With rVV10, we obtain for GeSn3O4 in P4mm (on the lattice of CdSn3O4) a mean electron mass of 0.30 electron masses.